compound & system & method & remark & reaction energy from the separated reactants to the adsorbed products [eV] \\
\hline
bare TiN(100) & reaction SiPh(OMe)3 → SiPh(OMe)2* + OMe* (SiPh(OMe)3 = trimethoxy(phenyl)silane), 1.16 nm² cell & optB88-vdW//r²SCAN+rVV10 & not checked against measurements & -1.82 \\